Calculated properties

bare W(110), reaction MoO2Br2 → MoO2Br* + Br* at a full inhibitor layer of bis(dimethylamino)dimethylsilane (bound by SiMe2(NMe2)2 → SiC4H12N* + C2H6N*; 1.3 per nm²), 1.48 nm² cell, gas at 10 Pa by transition-state theory on optB88-vdW//r2SCAN+rVV10 (remark: not checked against measurements; a lower path may exist; from a constrained structure, not a true saddle; other bonds change too; the inhibitors move aside, over an unknown barrier; the top may be a constrained point on the way into the layer; with estimated vibrations) -> log10(net TOF / s⁻¹) at 250 °C, without competing reactions 2.8, log10(net TOF / s⁻¹) at 400 °C, without competing reactions 2.0, log10(net TOF / s⁻¹) at 550 °C, without competing reactions 1.5